DFT results

fluorine incorporated in place of oxygen in an amorphous InGaZnO₄ network quenched at 270 kelvin per picosecond, O site, original bond lengths Ga–O 1.83 Å, Zn–O 2.02 Å, In–O 2.14 and 2.21 Å by HSE06 (relaxed in HSE06) (remark: a learned potential made the glass; not checked against measurements; one site in one model) => O-vacancy filling reaction energy vs. ½F₂ (q_empty = 0, q_filled = +1, EF at CBM, favorable below zero) -4.08 eV, O-vacancy filling reaction energy vs. ½F₂ (q_empty = +2, q_filled = +1, EF at CBM, favorable below zero) -4.51 eV